Simulation summary

TiSn2Pt2Se10 (space group P3m1), Nb substituting for Pt (site 1 of 2), 1 in 6 by r2SCAN+rVV10 (remark: doubtful: the moment doesn't fit the electron count, so bands are partly filled on this k-mesh) => total spin magnetic moment of the cell 0.776 Bohr magnetons, maximum site-projected spin moment 0.555 Bohr magnetons